## Cs2AgVS4 in Fddd
a fit to the RPA's screening (on r²SCAN's bands) results
inverse range of the screening: 1.21 Å⁻¹

## rhombohedral GaSc3O6 in R-3
a fit to the RPA's screening (on r²SCAN's bands) results
inverse range of the screening: 1.45 Å⁻¹

## Bi2Ga4O9 in Pbam
a fit to the RPA's screening (on r²SCAN's bands) results
inverse range of the screening: 1.36 Å⁻¹

## CdInPS in R3m
a fit to the RPA's screening (on r²SCAN's bands) results
inverse range of the screening: 1.20 Å⁻¹

## rhombohedral InZnAsTe in R3m
a fit to the RPA's screening (on r²SCAN's bands) results
inverse range of the screening: 1.16 Å⁻¹

## inverse spinel magnesium indium oxide in Imma
a fit to the RPA's screening (on r²SCAN's bands) results
inverse range of the screening: 1.38 Å⁻¹

## MgCd3S4 in Pmn21
a fit to the RPA's screening (on r²SCAN's bands) results
inverse range of the screening: 1.22 Å⁻¹

## trigonal GaSiO3 in P-31m
a fit to the RPA's screening (on r²SCAN's bands) results
inverse range of the screening: 1.41 Å⁻¹

## BSe in R-3m
a fit to the RPA's screening (on r²SCAN's bands) results
inverse range of the screening: 1.28 Å⁻¹

## 2H-LiTaS2 in P63/mmc
a fit to the RPA's screening (on r²SCAN's bands) results
inverse range of the screening: 1.34 Å⁻¹

## orthorhombic SnIn2ZnO6 in Ibca
a fit to the RPA's screening (on r²SCAN's bands) results
inverse range of the screening: 1.41 Å⁻¹

## rhombohedral Ag3K3As2 in R-3m
a fit to the RPA's screening (on r²SCAN's bands) results
inverse range of the screening: 1.16 Å⁻¹